Computed values

When trigonal V5Ta (P-3m1, trigonal) is calculated with PET-OMat-S (machine-learned potential), the bulk modulus is 166 GPa.
When monoclinic InCuSeS (Pm, monoclinic) ((2+2) SL) is calculated with DFT-PBEsol, the bulk modulus is 69 GPa.
We ran PET-OMat-S (machine-learned potential) on trigonal Zn2RbCsP2 (P-3m1, trigonal) and found that its bulk modulus is 33 GPa.
We ran PET-OMat-S+D3(BJ) (machine-learned potential) on monoclinic CuAuCs2Se2 (C2/m, monoclinic) and found that its bulk modulus is 16 GPa.
We ran DFT-PBEsol on tetragonal RuNb5Si2 (P-4m2, tetragonal) and found that its bulk modulus is 214 GPa.
We ran PET-OMat-S (machine-learned potential) on tetragonal CoNbTa (P4/nbm, tetragonal) ((2+2) SL) and found that its bulk modulus is 204 GPa.
We ran MACE-MPA-0 (machine-learned potential) on monoclinic Eu2RbKO4 (P2/m, monoclinic) ((1+1) SL) and found that its bulk modulus is 66 GPa.
When orthorhombic Co2La2Si3Ge3 (Pmm2, orthorhombic) ((1+1) SL) is calculated with PET-OMat-S (machine-learned potential), the bulk modulus is 102 GPa.
When orthorhombic PdCu2Ta (Pmmn, orthorhombic) is calculated with EAM (force field), the bulk modulus is 176 GPa.
We ran PET-OMat-S (machine-learned potential) on Mg2CoRhGa3 (P2/m) (2 + 2 superlattice) and found that its bulk modulus is 81 GPa.
We ran GFN1-xTB (tight binding) on trigonal GaInP2 (P3m1, trigonal) ((3+3) SL) and found that its bulk modulus is 70 GPa.
We ran MACE-MPA-0 (machine-learned potential) on monoclinic RuFeLa2Ge2 (P2_1/m, monoclinic) ((2+2) SL) and found that its bulk modulus is 50 GPa.
We ran MACE-MPA-0 (machine-learned potential) on orthorhombic CuSrBaO3 (Pmmm, orthorhombic) ((1+1) SL) and found that its bulk modulus is 88 GPa.
We ran PET-MAD-S 1.6 (machine-learned potential) on cubic ZrN and found that its bulk modulus is 209 GPa. Experiment gives it a bulk modulus of 249 GPa (cubic rocksalt).
We ran MACE-MPA-0 (machine-learned potential) on orthorhombic SnZnCo (Amm2, orthorhombic) and found that its bulk modulus is 104 GPa.
We ran PET-MAD-S 1.6 (machine-learned potential) on ZrNbMo2SiGe (Pm) (1 + 1 superlattice) and found that its bulk modulus is 166 GPa.